Formula, System, Theory, Remark, Result
bare W(110), "inhibitor layer of butanoic acid (bound by nPrCOOH → C4H7O* + O* + ½ H2), 1.48 nm² cell", optB88-vdW//r2SCAN+rVV10, r2SCAN+rVV10 missed its lab check on layers' densities and losses; the first product reacted further, "saturation coverage, until sites run out or further molecules gain over 1.9 eV less than the first 4.0 molecules per nm²"
amorphous Si₃N₄ surface with 4.3 NH₂ nm⁻² and 4.3 NH nm⁻², "inhibitor layer of ethanethiol (bound by EtSH + NH2* → C2H5S* + NH3), A = 1.16 nm² per cell", optB88-vdW//r2SCAN+rVV10, r2SCAN+rVV10 missed its lab check on layers' densities and losses; one patch of a glass that a learned potential made; the slab has a lower form; this layer may not form, "saturation coverage, until sites run out or further molecules gain over 0.6 eV less than the first 3.4 molecules per nm²"
(0001) face of ruthenium with atomic oxygen adsorbed in one of every four hcp hollows (2×2 periodicity), "inhibitor layer of (dimethylamino)trimethylsilane (bound by SiMe3(NMe2) → SiC3H9* + C2H6N*), A = 1.76 nm² per cell", r2SCAN+rVV10, this method missed its lab check on layers' densities and losses, "saturation coverage, until sites run out or further molecules gain over 0.7 eV less than the first 1.1 molecules per nm²"
amorphous HfO₂ surface with an OH density of 6.7 nm⁻², "inhibitor layer of acetic acid (bound by AcOH + OH* → C2H3O2* + H2O), A = 1.19 nm² per cell", ωB97M-V//r2SCAN+rVV10, r2SCAN+rVV10 missed its lab check on layers' densities and losses; one patch of a glass that a learned potential made, "saturation coverage, until sites run out or further molecules gain over 1.0 eV less than the first 6.7 molecules per nm²"